GGA-PBEsol run on ZrTa5Mo6 (Immm) (remark: without LO-TO splitting) finished: highest-frequency Γ mode without LO–TO splitting = 244 cm^-1
PET-OMat-S (machine-learned potential) run on CaPtAl (P-62m, No. 189) (remark: without LO-TO splitting) finished: highest-frequency Γ mode without LO–TO splitting = 312 cm^-1
MACE-MPA-0 (machine-learned potential) run on Y5HfP6 (C2/m, No. 12) (remark: without LO-TO splitting) finished: highest-frequency Γ mode without LO–TO splitting = 318 cm^-1
PET-MAD-S 1.6 (machine-learned potential) run on Zr2TaGe6 (C222, No. 21) (remark: without LO-TO splitting) finished: highest-frequency Γ mode without LO–TO splitting = 254 cm^-1
GGA-PBEsol run on Ti6Ru5Ir (Immm) (remark: without LO-TO splitting) finished: highest-frequency Γ mode without LO–TO splitting = 331 cm^-1
MACE-MPA-0 (machine-learned potential) run on Cs3ReO4 (I-42m, No. 121) (remark: without LO-TO splitting) finished: highest-frequency Γ mode without LO–TO splitting = 785 cm^-1
SevenNet-l3i5 (machine-learned potential) run on Hf3Co2NiSi3 (P3m1, No. 156) (remark: without LO-TO splitting) finished: highest-frequency Γ mode without LO–TO splitting = 324 cm^-1
GGA-PBEsol run on Ca2Cu3 (P-3m1, No. 164) (remark: without LO-TO splitting) finished: highest-frequency Γ mode without LO–TO splitting = 247 cm^-1
GGA-PBEsol run on ordered Mg0.2Hg0.8S0.2Te0.8 (Imm2, No. 44) (remark: without LO-TO splitting) finished: highest-frequency Γ mode without LO–TO splitting = 312 cm^-1
GGA-PBEsol run on SrAgCu (I-4m2) (remark: without LO-TO splitting) finished: highest-frequency Γ mode without LO–TO splitting = 208 cm^-1
GGA-PBEsol run on Ca3Ga4Si2 (C2/m, No. 12) (remark: without LO-TO splitting) finished: highest-frequency Γ mode without LO–TO splitting = 367 cm^-1
MACE-MPA-0 (machine-learned potential) run on BaCa2Mg2Sn2 (R-3m, No. 166) (remark: without LO-TO splitting) finished: highest-frequency Γ mode without LO–TO splitting = 243 cm^-1
PET-MAD-S 1.6 (machine-learned potential) run on TaPt2 (Immm, No. 71) (remark: without LO-TO splitting) finished: highest-frequency Γ mode without LO–TO splitting = 166 cm^-1
PET-OMat-S (machine-learned potential) run on YMnC2 (P63/mmc, No. 194) (remark: without LO-TO splitting) finished: highest-frequency Γ mode without LO–TO splitting = 876 cm^-1
GGA-PBEsol run on WMnNi2 (I4/mmm, No. 139) (remark: without LO-TO splitting) finished: highest-frequency Γ mode without LO–TO splitting = 263 cm^-1
GGA-PBEsol run on Ta3Mo2Rh (P4/mmm, No. 123) (remark: without LO-TO splitting) finished: highest-frequency Γ mode without LO–TO splitting = 249 cm^-1
GGA-PBEsol run on TiAgIn (C2/m) (remark: without LO-TO splitting) finished: highest-frequency Γ mode without LO–TO splitting = 237 cm^-1
GGA-PBEsol run on NbMo4 (I4/m) (remark: without LO-TO splitting) finished: highest-frequency Γ mode without LO–TO splitting = 268 cm^-1
PET-OMAD-S (machine-learned potential) run on Ti2TaIr (P4/mmm, No. 123) (remark: without LO-TO splitting) finished: highest-frequency Γ mode without LO–TO splitting = 277 cm^-1
SevenNet-0 (machine-learned potential) run on Mg2Sc2Pt3 (R-3m, No. 166) (remark: without LO-TO splitting) finished: highest-frequency Γ mode without LO–TO splitting = 261 cm^-1
MEAM (force field) run on Pt5Cu4 (I4/mmm) (remark: without LO-TO splitting) finished: highest-frequency Γ mode without LO–TO splitting = 185 cm^-1
rVV10 run on MnSnSe4 (P2/m, No. 10) (remark: without LO-TO splitting) finished: highest-frequency Γ mode without LO–TO splitting = 249 cm^-1
MACE-MPA-0 (machine-learned potential) run on RuCoCu2Al6 (P3m1, No. 156) (remark: without LO-TO splitting) finished: highest-frequency Γ mode without LO–TO splitting = 364 cm^-1
r²SCAN run on chrome carbide (R-3c, No. 167) (remark: without LO-TO splitting) finished: highest-frequency Γ mode without LO–TO splitting = 706 cm^-1